DFT results

Crystal & Symmetry & System & Theory & Remark & Result \\
\hline
Nb2CN & P-6m2 & neutral C_N defect, 32-atom simulation cell & vdW-DF-C09 & - & density of states within about 0.4 eV of the Fermi level 0.420 states/eV per atom \\
Co8N & Fm-3m & C_N defect, substituted fraction x = 1/4 & DFT-PBEsol & - & substitution energy 0.41 eV \\
Zr2N2Se & P6_3/mmc & Ge_N defect, substituted fraction x = 1/16 & DD-r2SCANH & doubtful & computed widest gap near the Fermi level 0.445 eV \\
ordered Hf2.5Zr0.5Se4 & P1 & - & PET-MAD-S 1.6 (machine-learned potential) & - & bulk modulus 86 GPa \\
Ge3N4 & - & (0001) film, about 8 Å thick & DFT-PBEsol & - & computed band gap 0.76 eV \\
Nb8Rh & I4/mmm & neutral Nb vacancy (next to 13 Nb and 1 Rh), 27-atom cell, Rh-rich & SevenNet-l3i5 (machine-learned potential) & - & formation energy 2.36 eV \\
SnPbSi8Ge8C2 & P1 & - & WC & doubtful: it includes the strain energy of another functional's geometry & formation energy 0.24 eV/atom \\
thortveitite-type indium pyrosilicate & - & Zn_In defect, substituted fraction x = 1/6 & DFT-r2SCAN & - & net spin moment of the cell 1 μB; largest spin moment on one atom 0.133 μB \\
Y3Ni2Zn & P4/mmm & neutral V_Y defect (next to 8 Ni and 6 Y), 24-atom simulation cell & DFT-HSE06 & - & density of states within about 0.4 eV of the Fermi level 0.559 states/eV per atom \\
SrTcO3 & - & (110) film, about 10 Å thick (on the ordered crystal's own axes) & DFT-HSE06 & - & computed smallest direct gap 1.857 eV \\
Sr2Rh3PtGa4 & P-4m2 & neutral V_Ga defect (site 2 of 3), 30-atom simulation cell & DFT-r2SCAN & - & mean outward shift of the defect site's first shell of neighbours -0.013 Å; largest shift of a host atom 0.061 Å \\
Au3In4Sb2 & P3m1 & Ni_Au defect (next to 7 In and 1 Sb), substituted fraction x = 1/12 & BEEF-vdW & doubtful: it includes the strain energy of another functional's geometry & substitution energy -0.04 eV \\
Ti3Se5 & P-1 & neutral V_Ti defect (site 4 of 4), 32-atom supercell, Ti-rich conditions & PET-MAD-S 1.6 (machine-learned potential) & - & formation energy 3.52 eV \\
V4Cr & R-3m & neutral Cr vacancy, 35-atom cell & DFT-HSE06 & - & density of states within about 0.4 eV of the Fermi level 0.960 states/eV per atom \\
ordered In0.5Al0.5P0.25As0.75 & Amm2 & neutral Al_i defect, 32-atom simulation cell & DFT-HSE06 & doubtful & computed widest gap near the Fermi level 0.595 eV \\
Zr2Ir3PtSi4 & P-4m2 & - & mBEEF & - & density of states within about 0.4 eV of the Fermi level 0.377 states/eV per atom \\
BaSr2ZnF8 & P2/m & neutral F vacancy (3-fold site), 36-atom cell & AM05 & - & net spin moment of the cell 1 μB; largest spin moment on one atom 0.503 μB \\
PdSnSe4 & - & Cu_Pd defect in a sheet, substituted fraction x = 1/6 & DFT-PBEsol & - & lattice constant a 3.740 Å; lattice constant b 6.412 Å; height between the outermost atoms 3.031 Å; mean distance from the doped site to its 6 nearest neighbours 2.505 Å; change in area per atom -0.796 % \\
Ir3RhAl4 (100) & I4/mmm & thickness t = 8.4 Å & DFT-PBEsol & - & density of states within about 0.2 eV of the Fermi level 0.416 states/eV per atom \\
Sc10Sn3Sb3 & P31m & Al_Sb defect, substituted fraction x = 1/9 & HISS & - & density of states within about 0.4 eV of the Fermi level 0.476 states/eV per atom \\
IrNi2RuCu2 & C2/m & - & MACE-MPA-0 (machine-learned potential) & - & transverse speed of sound in a polycrystal 2.719 km/s; elastic Debye temperature 390.3 K \\
La5Pb3S & P6_3/mcm & neutral V_Pb defect, 36-atom simulation cell, with respect to the elemental phases & DFT-r2SCAN & - & formation energy 3.30 eV \\
Hf2IrAl3 (10-10) & P6_3/mmc & thickness t = 13.5 Å & DFT-PBEsol & - & work function 3.87 eV \\
ordered W0.75Mo0.25Se0.25Te1.75 & P3m1 & neutral Se_W defect (site 1 of 3), 36-atom simulation cell, with respect to the elemental phases & rVV10 & - & formation energy 2.47 eV \\